Simulation summary

AuSn2Sb [R-3m] by PET-OMat-S (machine-learned potential) → cell volume per atom 26.5 Å^3/atom
AuIn2NiPd [#156] by MACE-MPA-0 (machine-learned potential) → cell volume per atom 18.9 Å^3/atom
Ba8Ga2Zn [#12] by PET-OMat-S (machine-learned potential) → cell volume per atom 44.5 Å^3/atom
La2P2Rh3RuSi2 [#5] by DFT (r2SCAN) → cell volume per atom 17.1 Å^3/atom
AsNb2Ni [#11] by DFT-PBEsol → cell volume per atom 15.1 Å^3/atom
Cs2CuNbS4 [#70] by PET-OMat-S (machine-learned potential) → cell volume per atom 32.3 Å^3/atom
Ru2SiTi [#225] by SCAN → cell volume per atom 13.1 Å^3/atom
Ge3LaPt [#10] by MACE-MPA-0 (machine-learned potential) → cell volume per atom 21.3 Å^3/atom
Cd4SSeTe2 [#6] by MACE-MPA-0 (machine-learned potential) → cell volume per atom 32.4 Å^3/atom
MnNi4Ge [C2/m] by DFT-PBEsol → cell volume per atom 11.0 Å^3/atom
Ge6Hf2Ta [#21] by PET-OMAD-S (machine-learned potential) → cell volume per atom 16.7 Å^3/atom
Hf2Ni2Sn [#136] by SevenNet-l3i5 (machine-learned potential) → cell volume per atom 16.9 Å^3/atom